Simulation summary

harmonic transition-state theory on r²SCAN+rVV10//rev-vdW-DF2 predicts that Si<sub>3</sub>H<sub>8</sub>* → SiH<sub>3</sub>SiH<sub>2</sub>SiH<sub>2</sub>* + H* on I-precovered, Si-terminated Mo<sub>3</sub>Si(110) (5.9 I/nm²) (1.35 nm² cell) (remark: the same calculation in rev-vdW-DF2 missed its lab check on clean surfaces' barriers; the barrier may be far too high, as the top wasn't joined to the reactant; getting through the layer probably has a higher barrier; no saddle, as the path falls straight to the products) has a 300 °C reverse rate constant per site at unit coverages, log10(k/s⁻¹) of 10.1 and a log10(s<sub>r</sub>) at 300 °C, with s<sub>r</sub> the reactive sticking coefficient without blocking by the layer of -9.4.
r²SCAN on HSE06 geometries predicts that Ca on Al's site next to interstitial Cu in α-Al2O3 (R-3c) (charge -1, spin 1/2, about C3 symmetry) (remark: this charge is never the stable one) has a total spin population on the Al atoms of 0.33 electrons, a total spin population on the Ca atoms of 0.00 electrons, a total spin population on the Cu atoms of 0.22 electrons and a total spin population on the O atoms of 0.46 electrons.
r2SCAN predicts that C-substituted o-HfO<sub>2</sub> (Pca2₁, polar) with C on 1.56% of anion sites and compensating vacancies on 1.56% of O sites (stress-free, Hf32CO62 cell) has a mean strain-clamped static permittivity, electronic plus ionic of 22.9, an ε<sub>11</sub>^S (static, a = long axis) of 19.2, a κ along b (static, fixed strain) of 25.1 and a κ along the polar axis c (static, fixed strain) of 24.5.
HISS predicts that a vacant O site with 2 N occupying 2 adjacent O sites, near the amorphous Al<sub>2</sub>O<sub>3</sub>/amorphous SiO<sub>2</sub> interface (1.2 Å into the amorphous Al2O3 from interface 1) (remark: one site in one model; the glass itself may hold the carrier; includes a wider rearrangement of the stack; the same calculation in HSE06 missed its lab check) has a +2/+1 trap level above the valence band edge of amorphous Al<sub>2</sub>O<sub>3</sub> of 0.62 eV.
transition-state theory on HSE06-D3(BJ)//r²SCAN+rVV10 with a CCSD(T) cluster correction predicts that the etch step (*N)2(*NH)Si(CF3) + HF(g) → (*N)2(*NH)SiF + CHF3(g) (HF replacing CF3) on β-Si<sub>3</sub>N<sub>4</sub>(0001) surface with 6.0 NH<sub>2</sub> groups and 6.0 NH groups per nm² (1.50 nm² cell) (remark: r2SCAN+rVV10 missed its lab check on barriers; a higher saddle may lie on the way; a lower path may exist) has a common logarithm of the rate in s⁻¹ per empty site for crossing the barrier from the gas at 1 Torr and 25 °C of -36.1, a common logarithm of the rate in s⁻¹ per empty site for crossing the barrier from the gas at 1 Torr and 250 °C of -18.9, a common logarithm of the rate in s⁻¹ per empty site for crossing the barrier from the gas at 1 Torr and 600 °C of -9.6, a decadic logarithm of the barrier-crossing rate constant in s⁻¹ from the adsorbed state at 25 °C of -34.3, a decadic logarithm of the barrier-crossing rate constant in s⁻¹ from the adsorbed state at 250 °C of -13.4 and a decadic logarithm of the barrier-crossing rate constant in s⁻¹ from the adsorbed state at 600 °C of -2.2.
RPBE//r²SCAN+rVV10 gives the etch step *RuF4 + *F → RuF5(g) (the Ru is an adatom, and takes F from the terrace) on RuAl(110) with 9.0 F per nm² on its terrace (1.00 nm² cell) (remark: not checked against measurements; includes a rearrangement of the surface; its electronic state is in doubt; other bonds change too; r2SCAN+rVV10's magnetism here may be an artefact; the initial surface has a lower form) a ΔE<sub>rxn</sub> (to adsorbed products) of -1.74 eV.
PBEsol gives Mg cluster with 4 atoms on Ir(111) (unreacted with the surface) (remark: the same calculation in r2SCAN+rVV10 missed its lab check) a flat-lying to heaped or upright conversion energy of 1.83 eV.
rev-vdW-DF2//r²SCAN+rVV10 predicts that hexagonal La<sub>2</sub>O<sub>3</sub>(0001), originally bare, with an adsorbed HCl density of 5.8 nm⁻² (1.20 nm² cell) (remark: a rebuilt layer, which a real surface needn't reach) has a modification-induced vacuum level shift, measured against the potential deep inside the slab of 1.09 eV.
r²SCAN+rVV10 predicts that the band of the Si-O stretch of OH bonded to Si (mixed with the bend of OH bonded to Si; motion of the slab's own bonds; the lower in wavenumber of 2 such; one mode per cell) at the reacting site before the step O-HfCl3* + Me2NNH2 → O-HfCl2(NHNMe2)* + HCl (earlier: HfCl4 binds at O-H and loses Cl as HCl) on hydroxylated α-cristobalite SiO<sub>2</sub>(101) (single silanols, 4.9 OH/nm²) (1.6 nm² cell) (remark: not checked against measurements) has an integrated IR absorption intensity per cell, polarised along the surface normal of 7.1 km/mol.
ωB97M-V//r²SCAN+rVV10 predicts that the reaction O-H* + ZrCp(NMe2)3 → O-Zr(C5H5)(NMe2)2* + HNMe2 (first ligand exchange) on m-HfO<sub>2</sub>(-111) carrying 2.3 terminal OH/nm², 2.3 bridging OH/nm² and 2.3 H<sub>2</sub>O/nm² (1.31 nm² cell) (remark: r2SCAN+rVV10 missed its lab check on barriers; includes a rearrangement after desorption) has an overall barrier height, largest energy difference between any state and a later, higher one, counting desorption of 0.17 eV.
r²SCAN+rVV10 gives the reaction Zn-O + NH3 → Zn-NH2 + H-O of one molecule with one Zn-O bond in amorphous ZnSnO<sub>3</sub> network (at one 1.96 Å bond picked for a low product, with the attacked Zn bonded to 4 O, and the leaving O to 3 Zn and 1 Sn at angles of 98°, 109° and 148° to the bond, with the molecule beside it, before it reacts) (remark: a learned potential made the glass; other bonds change too) a partial charge of the attacked zinc from Bader analysis of 1.31 e, an AIM charge on the departing oxygen atom of -1.26 e, a QTAIM charge of the molecule's N atom of -1.36 e and a Bader charge on the transferred H atom of 0.49 e.
r²SCAN ΔSCF gives the nearest metal to an H on metal at an O vacancy holding one H (charge -1; with two electrons trapped on metals) in InGaZnO<sub>4</sub> (amorphous, quench rate = 3 K/ps) (remark: not checked against measurements; a learned potential made the glass; most sites may ionize in a larger cell; some sites include a lasting rearrangement of the glass; most sites are probably less stable than at charge +1) a 1σ of the Ga 2p CLS (N = 7 sites with Ga as that atom) of 0.29 eV.